Simulation summary

[optB88-vdW] SnGeSSe in Pmc2₁, (001) biaxial strain, ε_∥ = +2%, ε_⊥ = 0: electron effective mass m* = 0.31 m0